Computed values

dissociation of adsorbed CH3C into adsorbed CH2C and H on Ir(111) by r2SCAN+rVV10//rev-vdW-DF2 (remark: the same calculation in rev-vdW-DF2 missed its lab check) => activation barrier relative to the adsorbed reactant 0.85 eV